[ωB97M-V//r2SCAN+rVV10] ZrCl4 on amorphous Al2O3 with 7.2 OH/nm², molecular adsorption, coverage 0.90 nm⁻² (remark: not checked against measurements; one small patch, and a learned potential made the glass; the surface is metastable, as it has a lower form; a bond of the surface opens): adsorption energy (negative if bound) = -2.81 eV
[PBEsol] rutile TiO2 with 1 Si for Ti in 8 formula units, (101) film clamped to the lattice of MoO2, space group P1, the ideal rutile cell's axes (remark: not checked against measurements): lattice parameter a = 4.654 angstrom, b-axis length = 4.846 angstrom, c lattice parameter = 2.874 angstrom, formula-unit volume = 32.37 Å^3, max. cell-angle deviation from 90° = 2.6 degrees
[r2SCAN on r2SCAN+rVV10 geometries] α-cristobalite SiO2 (101) with silanol number αOH = 4.9 nm⁻² (single silanols), surface Si atom (bonded to 3 O, and to O of the adsorbate; 1.4 Å below the adsorbate-free surface's top heavy atom) beside the adsorbed product of the step OH* + MeSO3H → O3SMe* + H2O, surface concentration Γ = 0.61 nm⁻² (remark: the product may have lower forms): Bader atomic charge q(Si) in the electronic ground state = 3.23 e, Q_Bader of Si (final state, incl. core-hole charge) = 3.50 e
[PBEsol] Sc/Ta co-doped tetragonal ZrO2 (P42/nmc) with 3.12% Sc and 3.12% Ta on the cation sites, fully relaxed, single Zr30ScTaO64 SQS (remark: the same calculation in r2SCAN+rVV10 missed its lab check): total energy relative to the ferroelectric orthorhombic phase (Pca21) = 28.9 meV per formula unit
[r²SCAN] Si, substitutional Au paired with an interstitial O atom, charge -1, Cs symmetry, atom: the defect's O, with 2 Si as neighbours: on-site force constant along the stiffest axis (all other atoms fixed) = 57.5 eV/Å², middle eigenvalue of the on-site force-constant matrix with all other atoms held fixed = 2.33 eV/Å², minimum principal value of the onsite force-constant tensor Φii (all other atoms clamped) = 1.31 eV/Å²
[PBE0-D3(BJ)//ωB97X-D3(BJ)] gaseous In(OMe)3, name: trimethoxoindium (remark: not checked against measurements): first vertical ionization energy = 9.41 eV, IE_ad = 8.77 eV, EA_v = 0.38 eV, adiabatic EA = 1.55 eV, vertical detachment energy of the anion = 2.60 eV
[HISS] molecular N2 interstitial defect in low-density a-InGaZnO4 (4.75 g/cc), site next to a void, relaxing at q = 0 to an N2 molecule with no N–metal bonds, Fermi level at the CBM, referenced to gas-phase N2 (remark: a learned potential made the glass; not checked against measurements; without dispersion; one site in one model): E^f (q = 0) = -0.05 eV
[transition-state theory with Eckart tunneling on r2SCAN-D4//ωB97X-D3(BJ)] protonolysis reaction SiCl(CH3)3(g) + N2H4(g) → Si(CH3)3(NHNH2)(g) + HCl(g) (remark: the same calculation in ωB97M-V missed its lab check on rates): log10 of the bimolecular rate constant in cm³/(molecule·s) at 100 °C (high-pressure limit) = -24.3, log10 of the bimolecular rate constant in cm³/(molecule·s) at 200 °C (high-pressure limit) = -22.3, log10 of the bimolecular rate constant in cm³/(molecule·s) at 300 °C (high-pressure limit) = -20.9, log10 of the bimolecular rate constant in cm³/(molecule·s) at 400 °C (high-pressure limit) = -20.0
[LDA on r2SCAN+rVV10 geometries] O vacancy at the 180° domain boundary on the (010) plane in polar Pca2₁ ZrO2, tetragonal motif maintained across the boundary, polar layers not offset, defect with charge 0 at (0.25, 0.75, 0.25) in the paraelectric parent cell, O site in 3-fold coordination, 54 Å² of boundary per defect, boundary motion via O ions shifting inside their own cation tetrahedra (remark: not checked against measurements): Ea for the wall step through the defect, easier direction = 0.031 eV, domain-wall step barrier through the defect, harder direction = 0.084 eV, overall barrier to wall passage through the defect, lower-barrier direction = 0.259 eV, largest overall uphill energy for the domain wall to get past the defect, harder of the two directions = 0.262 eV, Eb of the pristine domain wall (same wall area) = 0.174 eV
[transition-state theory on rev-vdW-DF2//r2SCAN+rVV10] β-Si3N4(0001) with 6.0 NH2 and 6.0 NH per nm², reaction N-W(NtBu)2(NMe2)* + NH3 → N-W(NtBu)2(NH2)* + HNMe2 (co-reactant's ligand exchange; following N-H* + W(NtBu)2(NMe2)2 → N-W(NtBu)2(NMe2)* + HNMe2; the grafted W is bonded to one NH of the surface), 1.50 nm² cell (remark: r2SCAN+rVV10 missed its lab check on barriers): log10(rate/s⁻¹) per free site from the gas at 1 Torr, 100 °C = -8.6, log10(rate/s⁻¹) per free site from the gas at 1 Torr, 200 °C = -6.6, log10(rate/s⁻¹) per free site from the gas at 1 Torr, 300 °C = -5.2, log10(rate/s⁻¹) per free site from the gas at 1 Torr, 400 °C = -4.3, log10 of the surface reaction rate constant in s⁻¹, starting from the adsorbed state, at 100 °C = 0.6
[harmonic transition-state theory on RPBE//rev-vdW-DF2] CFCOH* → CFCO* + H* on Cu(111): lg(k_fwd/s⁻¹) at 200 °C = -0.4, lg(k_fwd/s⁻¹) at 300 °C = 2.1, lg(k_fwd/s⁻¹) at 400 °C = 3.8, log10 of the backward rate constant in site⁻¹ s⁻¹ at 300 °C and unit coverages = 3.8, log10 of the reactive sticking coefficient at 300 °C = -0.5
[r2SCAN+rVV10] Br-covered Ge(111), reaction H2(g) + Br* → H* + HBr(g) (exchange with a surface group; the two bonds swap partners) at a surface Ge atom, 1.25 nm² cell: TS distance between the H and Ge atoms that become bonded = 1.76 angstrom, TS distance between the H and Br atoms that become bonded = 1.74 angstrom, R(H-H) in the transition-state geometry, bond broken = 0.95 angstrom, TS bond length of the Ge–Br bond that is cleaved = 2.86 angstrom, lower bound on the magnitude of the imaginary frequency at the transition state = 923 cm⁻¹